First-principles data

According to r²SCAN ΔSCF, Hf on Ge's site next to a vacancy of Ge in α-quartz GeO2 [P3121] (charge 0, atom: O with 2 O at 1.41 to 1.50 Å and 1 Hf at 2.74 Å, part of the defect) (remark: such values missed their lab check) has a core-level O 1s binding-energy shift (relative to the perfect crystal) of 3.70 eV, an initial-state part of the O 1s shift (relative to the perfect crystal) of 3.87 eV and a final-state (screening) part of the O 1s shift (relative to the perfect crystal) of -0.17 eV.

At the hybrid DFT (HSE06) level, the arsenic vacancy near the interface between HfO₂ and In-terminated InAs(001) (site 1.9 Å inside InAs from interface 1, where the upper (001) face of InAs, terminated by cations, meets HfO₂, with 4 In nearest neighbours) (remark: one site in one model; not converged with the cell's size; this method missed its lab check) shows an effective correlation energy U (charge +2) of -0.33 eV and an effective correlation energy U (charge +1) of 0.80 eV.

According to rev-vdW-DF2, the band of the Si-O stretch of OH bonded to Si (mixed with the bend of OH bonded to Si; motion of the slab's own bonds; the lower in wavenumber of 2 such; one mode per cell) at the reacting site before the step O-MoCl4* + N2H4 → O-MoCl3(NHNH2)* + HCl (earlier: MoCl5 binds at O-H and loses Cl as HCl) on hydroxylated (101) face of α-cristobalite SiO₂ with 4.9 OH nm⁻² present as single silanols (cell area 1.6 nm²) has a mean length of the stretching bonds of 1.638 Å.

According to DFT (r2SCAN), a V_Te-V_Te pair in zinc-blende CdTe [F4̄3m] (charge 0, atom: Te with 4 Cd at 2.81 to 2.99 Å, 4.5 Å from the defect) has a Bader charge of Te (ground state) of -0.61 e and a change in the Bader charge of Te (from the perfect crystal) of -0.01 e.